Task: estimate the PBE0-D3(BJ)/SMD//B3LYP-D4 result for the aqueous cleavage of the Si-O bond of SiF3-OAs(OH)2 (a cluster model of arsenic-doped oxide) by OH⁻ (3 further explicit waters, etchant at 1 mol/L, associative path) (remark: this method missed its lab check).
Answer: Gibbs energy ΔG at 25 °C of the third intermediate (an adduct) referenced to infinitely separated reactants -28.7 kJ/mol, Gibbs free energy of the fourth intermediate (adduct) relative to the separated reactants at 25 °C -8.6 kJ/mol and product-complex free energy at 25 °C, referenced to the free reactants -65.4 kJ/mol

Q: What does ωB97M-V/C-PCM//B3LYP-D4 give for the combined attack of HF(aq) and H3O⁺(aq) that cleaves the Si–N bond in silicon nitride modeled as the cluster Si(NH2)F2-N(SiH3)2 (extra explicit H2O: 3, etchant: 1 mol/L, preassociated, mechanism: associative) (remark: this method missed its lab check)?
A: The Gibbs energy ΔG at 25 °C of the third intermediate (an adduct) referenced to infinitely separated reactants is -91.5 kJ/mol, the G_rel of the 4th TS (H transfer, 25 °C, zero at separated reactants) is -69.6 kJ/mol, the Gibbs free energy of the fourth intermediate (adduct) relative to the separated reactants at 25 °C is -78.8 kJ/mol, the Gibbs free energy of the fifth transition state (Si–N bond cleavage) relative to the separated reactants at 25 °C is -41.1 kJ/mol and the product-complex free energy at 25 °C, referenced to the free reactants is -86.8 kJ/mol.

Task: estimate the r2SCAN-D4/SMD//B3LYP-D4 result for the aqueous cleavage of the Si-N bond of Si(NHSiH3)2(OH)-NHSiH3 (a cluster model of silicon nitride) by water (helped by NH3) (3 further explicit waters, etchant at 1 mol/L, associative path) (remark: this method missed its lab check).
Answer: Gibbs energy ΔG at 25 °C of the third intermediate (an adduct) referenced to infinitely separated reactants 31.7 kJ/mol and product-complex free energy at 25 °C, referenced to the free reactants -20.6 kJ/mol

Task: estimate the LC-ωPBE-D3(BJ)/SMD//B3LYP-D4 result for the aqueous Si(OSiH3)F2-OSiH3 + HF reaction (Si–O cleavage, SiO2 cluster model) (microsolvated by 6 extra waters, 1 mol/L etchant, associative route) (remark: this method missed its lab check).
Answer: Gibbs energy ΔG at 25 °C of the third intermediate (an adduct) referenced to infinitely separated reactants 29.7 kJ/mol, ΔG(isolated reactants → Si–O cleavage TS4) at 25 °C 44.6 kJ/mol and product-complex free energy at 25 °C, referenced to the free reactants 28.0 kJ/mol

Q: What does ωB97M-V/SMD//B3LYP-D4 give for the aqueous cleavage of the Si-O bond of Si-OH at a corner of the cage Si4O6, whose other corners bear H (a cluster model of SiO2) by HF (3 further explicit waters, etchant at 1 mol/L, associative path) (remark: this method missed its lab check)?
A: The Gibbs energy ΔG at 25 °C of the third intermediate (an adduct) referenced to infinitely separated reactants is 12.1 kJ/mol and the TS4 free energy referenced to the infinitely separated reactants (Si–O bond rupture and H transfer, 25 °C) is 31.9 kJ/mol.

Q: What does ωB97M-V/SMD//B3LYP-D4 give for the SiF2O(SiH2O)2 ring + HF2⁻ reaction (aqueous, Si-O cleavage at SiF2-O, strained SiO2 cluster model) (microsolvated by 3 extra waters, 1 mol/L etchant, associative route) (remark: this method missed its lab check)?
A: The Gibbs energy ΔG at 25 °C of the third intermediate (an adduct) referenced to infinitely separated reactants is 6.8 kJ/mol, the TS4 free energy referenced to the infinitely separated reactants (Si–O bond rupture and H transfer, 25 °C) is 9.5 kJ/mol and the product-complex free energy at 25 °C, referenced to the free reactants is -36.7 kJ/mol.

Task: estimate the r2SCAN-D4/SMD//B3LYP-D4 result for Si-N bond scission by aqueous HF in Si(NH2)3-N(SiH3)2 (a model cluster for Si3N4) (microsolvated by 3 extra waters, 1 mol/L etchant, associative route) (remark: this method missed its lab check).
Answer: Gibbs energy ΔG at 25 °C of the third intermediate (an adduct) referenced to infinitely separated reactants -57.8 kJ/mol, Gibbs free energy change at 25 °C from the separated reactants to transition state 4 (in which 2 H transfers occur) 4.4 kJ/mol, Gibbs free energy of the fourth intermediate (adduct) relative to the separated reactants at 25 °C 4.1 kJ/mol and product-complex free energy at 25 °C, referenced to the free reactants -79.9 kJ/mol

Q: What does r2SCAN-D4/SMD//B3LYP-D4 give for the aqueous cleavage of the Si-O bond of Si(OSiH3)F2-OSiH3 (a cluster model of SiO2) by water (helped by acetic acid) (microsolvated by 3 extra waters, 1 mol/L etchant, associative route) (remark: this method missed its lab check)?
A: The Gibbs energy ΔG at 25 °C of the third intermediate (an adduct) referenced to infinitely separated reactants is 36.6 kJ/mol, the ΔG(isolated reactants → Si–O cleavage TS4) at 25 °C is 39.7 kJ/mol and the product-complex free energy at 25 °C, referenced to the free reactants is 25.0 kJ/mol.

Q: What does ωB97M-V/SMD//B3LYP-D4 give for the splitting of Zr(OH)3-OZr(OH)3 (model cluster for ZrO2) at its Zr–O bond by aqueous HF with two etchant molecules taking part (reactants plus 3 explicit H2O, preformed etchant complex conc. 1 M, incoming group attaches to the metal first) (remark: this method missed its lab check; includes the metal's uptake of water; the metal may hold too few waters; forms with a further bridge, which can be much lower, were left out)?
A: The ΔG of INT3 vs. separated reactants (bond intact, new ligand other than H2O on the metal, 25 °C) is -140.2 kJ/mol, the ΔG(isolated reactants → Zr–O cleavage TS4) at 25 °C is -132.9 kJ/mol and the product-complex free energy at 25 °C, referenced to the free reactants is -137.5 kJ/mol.

Q: What does ωB97M-V/C-PCM//B3LYP-D4 give for the aqueous Ti(OH)3-OTi(OH)3 + H3PO4 reaction (Ti–O cleavage, TiO2 cluster model) (plus 3 explicit H2O, etchant conc. 1 M, route beginning with attachment of the incoming group to the metal) (remark: this method missed its lab check; includes the metal's uptake of water; the metal may hold too few waters; forms with a further bridge, which can be much lower, were left out)?
A: The ΔG of INT3 vs. separated reactants (bond intact, new ligand other than H2O on the metal, 25 °C) is -15.1 kJ/mol and the product-complex free energy at 25 °C, referenced to the free reactants is 17.1 kJ/mol.

Task: estimate the ωB97M-V/C-PCM//B3LYP-D4 result for the HF-assisted hydrolysis of the Si–Cl bond in SiCl3-Cl in aqueous solution (microsolvated by 3 extra waters, 1 mol/L etchant, associative route) (remark: this method missed its lab check).
Answer: Gibbs energy ΔG at 25 °C of the third intermediate (an adduct) referenced to infinitely separated reactants 32.4 kJ/mol, ΔG(isolated reactants → Si–Cl cleavage TS4) at 25 °C 35.7 kJ/mol and product-complex free energy at 25 °C, referenced to the free reactants -13.3 kJ/mol

Task: estimate the DLPNO-CCSD(T)/CBS//B3LYP-D4 plus ωB97M-V/SMD solvation result for the Si–N bond-breaking reaction between OH⁻ and a cluster mimicking silicon nitride (Si(NH2)(OH)2-NH2) under aqueous conditions (microsolvated by 3 extra waters, 1 mol/L etchant, associative route) (remark: this method missed its lab check).
Answer: Gibbs energy ΔG at 25 °C of the third intermediate (an adduct) referenced to infinitely separated reactants 5.5 kJ/mol, G_rel of the 4th TS (H transfer, 25 °C, zero at separated reactants) 27.4 kJ/mol, Gibbs free energy of the fourth intermediate (adduct) relative to the separated reactants at 25 °C 14.3 kJ/mol, Gibbs free energy at 25 °C of adduct intermediate Int5 referenced to the infinitely separated reactants 11.1 kJ/mol and product-complex free energy at 25 °C, referenced to the free reactants -48.9 kJ/mol

Q: What does DLPNO-CCSD(T)/CBS//B3LYP-D4 plus ωB97M-V/SMD solvation give for the acid-hydrolytic rupture of the Si–N linkage of Si(NHSiH3)2F-NHSiH3 (a molecular model of silicon nitride) by H3O⁺ in aqueous media (microsolvated by 3 extra waters, 1 mol/L etchant, associative route) (remark: this method missed its lab check)?
A: The Gibbs energy ΔG at 25 °C of the third intermediate (an adduct) referenced to infinitely separated reactants is 7.4 kJ/mol, the ΔG(isolated reactants → Si–N cleavage TS4) at 25 °C is 20.6 kJ/mol and the product-complex free energy at 25 °C, referenced to the free reactants is -31.9 kJ/mol.

Task: estimate the ωB97M-V/C-PCM//B3LYP-D4 result for Si-N bond scission by aqueous HF in Si(NH2)F2-NHSiH3 (a model cluster for Si3N4) (microsolvated by 3 extra waters, 1 mol/L etchant, associative route) (remark: this method missed its lab check).
Answer: Gibbs energy ΔG at 25 °C of the third intermediate (an adduct) referenced to infinitely separated reactants -79.2 kJ/mol, ΔG(isolated reactants → Si–N cleavage TS4) at 25 °C -47.3 kJ/mol and product-complex free energy at 25 °C, referenced to the free reactants -72.7 kJ/mol

Task: estimate the r2SCAN-D4/SMD//B3LYP-D4 result for the aqueous cleavage of the Si-N bond of Si(NH2)3-NHSi(CH3)3 (a cluster model of SiCN) by HF with H3O⁺ (3 further explicit waters, etchant at 1 mol/L, its parts already together, associative path) (remark: this method missed its lab check).
Answer: Gibbs energy ΔG at 25 °C of the third intermediate (an adduct) referenced to infinitely separated reactants -159.4 kJ/mol, G_rel of the 4th TS (H transfer, 25 °C, zero at separated reactants) -142.3 kJ/mol, Gibbs free energy of the fourth intermediate (adduct) relative to the separated reactants at 25 °C -139.1 kJ/mol, ΔG‡ of TS5 measured from the separated reactants (H-transfer step, 25 °C) -127.7 kJ/mol, Gibbs free energy at 25 °C of adduct intermediate Int5 referenced to the infinitely separated reactants -144.4 kJ/mol and relative free energy of TS6 (Si-N scission, 25 °C, isolated reactants = 0) -112.6 kJ/mol

Q: What does PBE0-D3(BJ)/SMD//B3LYP-D4 give for H2O2-mediated Hf–O bond scission in the HfO2 model cluster Hf(OH)3-OHf(OH)3 in water without cleavage of the etchant's O–O bond (plus 3 explicit H2O, etchant conc. 1 M, route beginning with attachment of the incoming group to the metal) (remark: this method missed its lab check; includes the metal's uptake of water; the metal may hold too few waters; forms with a further bridge, which can be much lower, were left out)?
A: The ΔG of INT3 vs. separated reactants (bond intact, new ligand other than H2O on the metal, 25 °C) is -72.1 kJ/mol, the Gibbs free energy change at 25 °C from the separated reactants to transition state 4 (in which 2 H transfers occur) is -24.5 kJ/mol, the Gibbs energy of the fourth intermediate relative to the separated reactants (with the bond whole and a new group other than water on the metal, 25 °C) is -30.3 kJ/mol, the Gibbs free energy of the fifth transition state (Hf–O bond cleavage) relative to the separated reactants at 25 °C is -25.9 kJ/mol and the product-complex free energy at 25 °C, referenced to the free reactants is -36.2 kJ/mol.